Calculated properties

compound & space group & system & functional & remark & hole mass (harmonic mean over directions) [m_e] \\
\hline
ZnPS3 & P-1 & - & DFT (LDA) & - & 1.058 \\
LiPoO2Br & P21/m & - & DFT-PBEsol & doubtful & 2.611 \\
AuI & C2/m & sheet, 4 layers & r2SCAN+D3(BJ) & doubtful & 0.261 \\
NaGeBiTe3 & P3m1 & - & DFT-r2SCAN & - & 0.466 \\